## δ′-niobium(III) nitride(10-10) surface, 10.3 Å thick film
GGA-PBE results
nearest-neighbor distance averaged over all atoms: 2.170 angstrom
extent of the slab's atomic coordinates along the surface normal: 9.075 angstrom
smallest interatomic separation: 2.134 angstrom

## Janus SSeSn [No. 156], nanosheet, layer count 1
PBE+D3(BJ) results
cleavage energy Ecl: 0.34 J m-2

## WSeS (tungsten sulfide selenide) [No. 187]
PBE+D3(BJ) results
a: 3.213 angstrom
lattice parameter c: 24.92 angstrom

## ordered In0.5Al0.5N [No. 160]
PET-MAD-S 1.6 (machine-learned potential) results
formation enthalpy: -0.76 eV/atom